{"formula": "RbIO3", "sg": "R3m", "xc": "r²SCAN", "effective mass of holes in the a–b plane [m0]": 1.7, "m_h* along c [m0]": 0.80}
{"formula": "A-site-ordered perovskite CaCu3Mn4O12", "xc": "r²SCAN+U shifted to the HSE06 gap", "refractive index n (λ → ∞)": 2.76, "ion-clamped dielectric constant": 7.64, "refractive index at 589 nm": 3.18, "threshold energy for direct absorption of 1 per micrometer [eV]": 2.19, "calculated absorption onset relative to the band gap [eV]": 0.90, "threshold energy for direct absorption of 10 per micrometer [eV]": 2.84}
{"formula": "Ti4Ru5Ge", "sg": "P4/mmm", "xc": "r²SCAN", "Ru–Ge nearest-neighbor distance [angstrom]": 2.61, "Ti–Ru nearest-neighbor distance [angstrom]": 2.65}
{"formula": "Sr2Pt2Ga3Sn", "sg": "Cm", "xc": "r²SCAN", "bandwidth of hyperbolic dispersion [eV]": 0.00, "avg. Im ε_inter for λ from 800 to 2500 nm": 32}